When VCr (Imma) is calculated with DFT-PBEsol, the volume is 12 Å3/atom. We ran DFT-r2SCAN on MgIrSn2 (Cmcm) (-1.5% uniaxial strain along [001]) and found that its volume is 20 Å3/atom. When ordered Sn$_{0.1}$Si$_{0.4}$Ge$_{0.5}$ (Imm2, #44) ([100], [001] shear strain component = +2.25%) is calculated with DFT-r2SCAN, the calculated bandgap energy is 0.4 eV. We ran r2SCAN+rVV10 on Sn$_2$TiTe$_2$Se$_4$ (C2/m, #12) (-1% equibiaxial strain in (001)) and found that its volume is 27 Å3/atom.